{"formula": "alpha-silicon nitride", "case": "B_i", "xc": "G0W0@r2SCAN + r2SCAN relaxation energies", "remark": "a lower state may be missing; an unsure finite-size correction; the host's gap may be too narrow; not converged with the cell's size; not checked against measurements", "(3+/2+) level relative to the valence band maximum [eV]": 1.96}
{"formula": "diamond cubic silicon", "case": "(V_Si + H_i) complex, in its lowest form at each charge", "xc": "DD-r2SCAN", "(+/0) level relative to the valence band maximum [eV]": 0.17, "∂(ε(+1/0) − E_VBM)/∂P [meV/GPa]": -33, "d[EC − ε(+1/0)]/dP [meV/GPa]": 16}
{"formula": "amorphous mixed oxide of indium, gallium and zinc in the atomic proportions 1:3:2", "case": "O atom (bonded to 1 In and 2 Ga; 2.62 Å from the defect) at an O vacancy holding two H (charge 0; as two H on metals; the missing O was bonded to 1 Ga and 3 Zn; nearest metals Ga at 1.8 Å, Zn at 2.0 Å, Zn at 2.2 Å, Zn at 2.2 Å and Ga at 3.0 Å)", "xc": "r2SCAN", "remark": "not checked against measurements; a learned potential made the glass; with the core hole its sign may differ", "O 1s BE shift (initial state only) vs. mean O BE of the defect-free film [eV]": -0.48, "O 1s binding energy shift in the initial-state approximation, relative to the same atom without the defect [eV]": 0.06}
{"formula": "gaseous HfF4(PMe3)", "case": "name: tetrafluoro(trimethylphosphine)hafnium", "xc": "binary-encounter-Bethe (BEB) theory on Hartree-Fock orbitals with an ωB97M-V threshold", "remark": "not checked against measurements; Hartree-Fock's electronic state may differ from DFT's", "total electron impact ionisation cross-section at 10 eV [Å²]": 0.00575, "total electron impact ionisation cross-section at 12 eV [Å²]": 0.301, "total electron impact ionisation cross-section at 15 eV [Å²]": 0.885, "total electron impact ionisation cross-section at 20 eV [Å²]": 3.68, "total electron impact ionisation cross-section at 30 eV [Å²]": 9.47, "total electron impact ionisation cross-section at 50 eV [Å²]": 15.1}